Simulation summary

[RPBE on rescaled PBEsol geometries] Ni (Fm-3m), kink in the step along [011] on the (100) surface, unreconstructed, from the vicinal (11 -2 1) surface with kinks 7.3 Å apart and terraces 9.0 Å wide (remark: the same calculation in r2SCAN+rVV10 missed its lab check): kink formation energy = 149 meV, mean distance between thermal kinks (estimated at 25 °C for independent kinks) = 41 nm, mean distance between thermal kinks (estimated at 200 °C for independent kinks) = 5.0 nm, mean distance between thermal kinks (estimated at 400 °C for independent kinks) = 1.8 nm